Calculated properties

r2SCAN meta-GGA run on Ti2Nb3Si4 in P21/c finished: mean atomic volume = 15.7 Å^3/atom
r2SCAN meta-GGA run on tetragonal YPd2Sb2 in P4/nmm, #129 finished: shortest Pd–Sb bond length = 2.56 angstrom, shortest Y–Sb bond length = 3.27 angstrom
r2SCAN meta-GGA run on monoclinic Ra3RhO6 in C2/m, #12 finished: density of states effective mass for electrons = 2.0 m_e, electron effective density of states (Nc) at 300 K = 7.2e+19 per cm³, energy separation to the next conduction band of the same spin = 0.18 eV, hole effective mass = 2.7 m_e, hole DOS effective mass = 2.6 m_e, Nv at 300 K = 1.1e+20 per cm³
r2SCAN meta-GGA run on orthorhombic Sr2ZnSnO5 in Cmc21, #36 finished: electron effective mass m* = 0.34 m_e
r2SCAN meta-GGA run on monoclinic La6CoPd2Pt in P21/c, #14 finished: total magnetic moment per atom = 0.00 μ_B/atom
HSE06 hybrid DFT run on tetragonal Ra3TiO5 in I4/mcm, #140 finished: calculated lowest direct bandgap = 4.18 eV, bandgap calculated with spin–orbit coupling (SOC) = 4.06 eV, calculated smallest direct gap including spin–orbit coupling (SOC) = 4.09 eV
r2SCAN+rVV10 run on Rb2LiYCl6 in Fm-3m finished: highest-frequency Cl NQR line = 3.52 MHz
r2SCAN meta-GGA run on hexagonal Ag3ZnGa3 in P63/m, #176 finished: Vzz(Ga) = 3.67 ×10²¹ V/m², EFG asymmetry parameter η at the Ga site = 0.21, modulus of the gallium nuclear quadrupole coupling e²Qq/h = 15.2 MHz, highest-frequency Ga NQR line = 7.65 MHz
r2SCAN + SOC run on rhombohedral AgInS2 in R3m, #160 finished: SOC-induced valence-band spin splitting = 28 meV, SOC-induced conduction-band spin splitting = 0.00 meV, spin-splitting coefficient α for conduction electrons = 0.09 eV Å
r2SCAN meta-GGA run on tetragonal SrFeCoP2 in I-4m2, #119 finished: plasma energy = 3.41 eV, Fermi velocity vF (rms) = 4.50 ×10⁵ m/s, electrical resistivity times electron MFP = 20.6 ×10⁻¹⁶ Ω m², smallest principal plasma frequency = 2.17 eV, maximum Drude plasma frequency = 3.88 eV, resistivity–mean free path product along the best axis = 16.1 ×10⁻¹⁶ Ω m²
r2SCAN meta-GGA run on FrAgF4 in Immm finished: electron mass parallel to the b-axis = 1.1 m_e
HSE06 hybrid DFT run on CoSnF6 in R-3 finished: calculated band-gap energy = 4.18 eV
r2SCAN meta-GGA run on LaTi2Ni2 in I4/mmm finished: compression modulus = 100 GPa
r2SCAN meta-GGA run on tetragonal LaNiGe in I41md, #109 finished: ε″ (interband, 0.5 eV) = 69, ε″ (interband, 0.75 eV) = 43, ε″ (interband, 1 eV) = 43, ε″ (interband, 1.25 eV) = 24, ε″ (interband, 1.5 eV) = 18, ε″ (interband, 2 eV) = 14
r2SCAN meta-GGA run on tetragonal Ca2Pd5Sn in I4mm, #107, 119Sn Mössbauer spectrum finished: Sn isomer shift δ (vs. CaSnO3 or SnO2) = 1.56 mm/s, Sn quadrupole splitting = -0.55 mm/s, Vzz(Sn) = 6.61 ×10²¹ V/m², EFG asymmetry parameter η at the Sn site = 0.00
HSE06 hybrid DFT run on monoclinic Pr4CuO7 in C2/m, #12 (remark: 4f moments left out) finished: maximum magnitude of the atomic-sphere moment μ(Cu) = 0.64 μ_B